1. Ga1 In2 Pt5 [Pbam]: LDA (remark: doubtful: it includes the strain energy of another functional's geometry) enthalpy of mixing ΔH_mix from the Pbam end members Pt₅Ga₃ and Pt₅In₃ -4.033 meV atom⁻¹